formula, space group, theory, average volume per atom [Å3/atom]
Ba2SrSn3O9, P4/mmm, r2SCAN, 13.9
BiSbO3, "R-3, No. 148", r2SCAN, 16.0